DFT results

Crystal  System  Functional  Remark  Result
oxygen vacancy (V_O) in the vicinity of the Al2O3/GaN(0001) interface  GaN(0001)/a-Al2O3, Ga face, interface 1, 4.8 Å into a-Al2O3, site coordinated by 3 Al  DFT-HSE06  one site in one model; a metastable level; not converged with the cell's size; this method missed its lab check  energy of the +1/0 transition level relative to the valence-band edge of GaN 1.58 eV; E_c − E(+1/0), GaN 1.63 eV; Fermi level above the amorphous Al2O3 VBM at which charge states +1 and 0 have equal formation energy 2.50 eV; E_C − E_t (+1/0, a-Al2O3) 2.93 eV
Ga dangling bond (backed by three N) with added Cl near the interface of SiO2 on the polar faces of GaN  0.7 Å from the SiO2/Ga-face GaN(0001) interface (interface 1), on the GaN side  DFT-HSE06  one site in one model; a lower structure may be missing; the passivant also bonds to other atoms; the passivant doesn't stay bonded at the defect; the defect moves or rebonds away from this site; this method missed its lab check  energy of the +2/0 transition level relative to the valence-band edge of GaN 0.19 eV